First-principles data

Task: estimate the r2SCAN+rVV10 result for the etch step HBr(g) → Br (on 1 Ti) + H (on 1 O), with the surface's Ti-F formed (HBr splitting its H-Br bond, starting over Ti and O) on fluorinated anatase TiO2 (001) surface bearing 4.7 terminal F/nm² (1.28 nm² cell) (remark: the saddle covers only a later part of the step).
Answer: r(Br-H) at the TS, bond broken 1.50 Å and lower bound on the imaginary frequency of the transition state 276 1/cm